Simulation summary

DFT-HSE06 run on Ba1 Bi1 Lu1 O6 Sr1 [#7] finished: theoretical Eg (direct) = 3.84 eV, mass density = 7.83 g cm⁻³, formation energy with respect to competing phases = 11 meV/atom
r2SCAN+rVV10 run on O12 W1 Y6 [#148] finished: maximum acousto-optic figure of merit M2 for longitudinal waves = 0.61 10⁻¹⁵ s³/kg, maximum Brillouin figure of merit n⁷p²/(ρv) = 54.5 10⁻⁹ m² s/kg, orientation-averaged dn/dp = 1.33 10⁻³ per GPa, maximum stress-optic coefficient = 5.40 per TPa
phonons alone in PBEsol, at 300 K run on Mg1 S3 Y2 [#164] finished: electron mean free path at room temperature = 7.5 nm
DFT-r2SCAN run on Hf3 O1 Zr1 [#8] finished: modulus of rigidity = 63 GPa, E = 164 GPa
r2SCAN+rVV10 run on AgGe4Te5 [I4/mmm] finished: average volume per atom = 26 Å3/atom
DFT-r2SCAN run on BaSiO3 [P212121] finished: mass density = 4.41 g cm⁻³, formation energy with respect to competing phases = 15 meV/atom, E_coh per atom = 6.27 eV per atom; vs experiment: density = 4.399 g/cm³ (orthorhombic, 298 K)
Boltzmann equation in the hybrid HSE06 run on Cd1 O5 Si2 [#55] finished: HSE06 BTE fraction of phonon thermal conductivity arising from intermode tunneling at room temperature = 10.01 %, anisotropy factor κ_lat(max)/κ_lat(min) at room temperature from the BTE with the HSE06 hybrid functional = 1.65, lowest directional lattice thermal conductivity at room temperature from the Boltzmann transport equation with HSE06 = 5.86 W m-1 K-1, mean relative phonon linewidth at room temperature (BTE, HSE06) = 1.53 %, Tr(κph)/3 at room temperature at the HSE06 level = 7.55 W m-1 K-1
r2SCAN+rVV10 run on In2 Pb1 S4(302) surface [#62] finished: E_surf = 0.6 J m-2
DFT-r2SCAN run on BaAlBO4 [Cm] finished: mass density = 4.19 g cm⁻³, formation energy with respect to competing phases = 25 meV/atom, E_coh per atom = 6.40 eV per atom
DFT-r2SCAN run on minrecordite CaZn(CO3)2 finished: mass density = 3.50 g cm⁻³, formation energy with respect to competing phases = 0 meV/atom, E_coh per atom = 5.56 eV per atom; vs experiment: density = 3.45 g/cm³ (minrecordite)
DFT-HSE06 run on C4H6N10 [#14] finished: E_f = 0.0 eV per atom
DFT-r2SCAN run on Ga2 Ge1 Mg1 N4(110) surface [#121] finished: E_surf = 2.0 J m-2
r2SCAN+U run on F6 Mn1 Re1 [#148] finished: E_f = -2.6 eV per atom
DFT-r2SCAN run on O3 Sr1 Zr1 [#62] finished: λ (r2SCAN, electron doping of 0.05 e/atom) = 0.311, logarithmic average phonon frequency ω_log at a doping of 0.05 electrons per atom in r2SCAN = 25.2 meV, superconducting critical temperature Tc at an electron doping of 0.05 per atom (anisotropic theory, r2SCAN) = 0.2 K, SC transition temperature (r2SCAN, electron-doped, 0.05 e⁻/atom) = 0.2 K
DFT-r2SCAN run on Cu4 Er3 Ge4 [#71] finished: average interband ε2 from 800 to 2500 nm = 18.4, mean absorption cross section per unit volume of a small sphere in water at wavelengths from 700 to 1350 nm = 5.2 μm² per μm³, mean absorption cross section per unit volume of a small sphere in water at wavelengths from 400 to 700 nm = 11.4 μm² per μm³
DFT-r2SCAN run on Co2 Ru1 [#227] finished: site magnetic moment (max.) = 2.10 μ_B, saturation magnetisation μ_0M_s = 1.76 T, unsigned degree of spin polarisation at EF = 41 %, energy of the lowest non-ferromagnetic order relative to the ferromagnetic state = 126 meV per magnetic atom
the Boltzmann equation for a metal (on r2SCAN's electron-phonon coupling, with PBEsol's spin-orbit correction) run on Bi2 Pt1 Zr6 [#189] finished: r2SCAN electron mean free path at room temperature, including any spin-orbit correction = 4.0 nm, phonon contribution to the electrical resistivity at room temperature at the r2SCAN level, with any spin-orbit coupling (SOC) correction included = 52.65 μΩ·cm, r2SCAN resistivity of a square wire of width 8 nm at room temperature, including any spin-orbit correction = 26.7 μΩ·cm, Drude momentum relaxation time of electrons at room temperature in r2SCAN, with any spin-orbit coupling correction included = 9.5 fs, electrical resistivity anisotropy ratio (max/min) = 7.09, phonon contribution to the resistivity at room temperature along the best-conducting axis = 22.50 μΩ·cm
r2SCAN+rVV10 run on Pb1 Sn1 Te2 [#166] finished: bulk modulus B0 = 46 GPa
DFT-r2SCAN run on As1 Sc2 Se1 [#166] finished: average volume per atom = 21 Å3/atom
DFT-r2SCAN run on Au3 Ga1 Pd4 [#139] finished: mass density = 14.27 g cm⁻³, formation energy with respect to competing phases = 15 meV/atom, E_coh per atom = 3.96 eV per atom, Fermi-level density of states = 0.16 per eV per atom
DFT-r2SCAN run on wurtzite AlN(10-10) surface finished: E_surf = 2.4 J m-2
DFT-PBEsol run on Sc5Rh [C2/m] finished: average volume per atom = 21 Å3/atom
DFT-r2SCAN run on B6 Ta4 Ti1 [#65] finished: E_f = -0.9 eV per atom
Boltzmann equation in r2SCAN+rVV10 run on Er1 O1 Si1 [#166] finished: relative coherence contribution to the lattice thermal conductivity at room temperature (BTE, r2SCAN) = 0.58 %, ratio of maximum to minimum directional lattice thermal conductivity at room temperature from the Boltzmann transport equation with the r2SCAN functional = 2.34, minimum over directions of the lattice thermal conductivity κl at room temperature from r2SCAN Boltzmann transport = 8.15 W m-1 K-1, average frequency-normalised phonon linewidth at room temperature (Boltzmann transport, r2SCAN) = 0.98 %, direction-averaged lattice thermal conductivity κL at room temperature from dispersion-corrected r2SCAN = 15.42 W m-1 K-1
Eliashberg theory (on r2SCAN's linear response, with PBEsol's spin-orbit correction) run on In4SbSe3 [I4/mmm] finished: intrinsic coherence length ξ0 (r²SCAN, SOC-corrected where applicable) = 167 nm, electron–phonon coupling constant times mean square phonon energy (r2SCAN, including any spin–orbit correction) = 97 meV², ω_log (r2SCAN, with any SOC correction) = 10.0 meV
AMSET without the carriers' screening of phonons (r2SCAN's bands fitted to HSE06's, with spin-orbit coupling) run on CdAlSbTe [R3m] finished: AMSET-predicted Seebeck coefficient α at 900 K for 10¹⁹ cm⁻³ electron doping = -226 μV K⁻¹, electron POP scattering rate at 900 K (undoped crystal) = 51.1 per ps
r2SCAN+U run on Co3 Li2 Nb1 O8 [#186] finished: bulk modulus B0 = 184 GPa
r2SCAN+D4 run on Cl1 Se1 Ti1 [#62] finished: net magnetic moment μ = 0.0 μB per atom
r2SCAN+U run on Ca5 Mn1 O6 [#12] finished: r2SCAN+U BTE phonon MFP at 50% thermal conductivity accumulation at room temperature = 10.1 nm, four-phonon scattering fraction for heat-carrying modes at room temperature from the Boltzmann transport equation with r2SCAN+U = 15.6 %
Boltzmann equation in the hybrid HSE06 run on Be1 N4 Si2 Zn1 [#82] finished: HSE06 BTE fraction of phonon thermal conductivity arising from intermode tunneling at room temperature = 0.22 %, anisotropy factor κ_lat(max)/κ_lat(min) at room temperature from the BTE with the HSE06 hybrid functional = 1.26, lowest directional lattice thermal conductivity at room temperature from the Boltzmann transport equation with HSE06 = 49.51 W m-1 K-1, mean relative phonon linewidth at room temperature (BTE, HSE06) = 0.35 %, orientationally averaged κph at room temperature from the BTE with HSE06 force constants = 53.73 W m-1 K-1, HSE06 mean lattice thermal conductivity κ_lat at room temperature including boundary scattering in 20 nm grains = 9.58 W m-1 K-1
r2SCAN+rVV10 run on Be1 Bi1 Hf1(010) surface [#63] finished: E_surf = 0.2 J m-2
isotropic Eliashberg theory in r2SCAN run on Mg5 Y3 [#65] finished: superconducting Tc within the isotropic approximation to Eliashberg theory = 0.0 K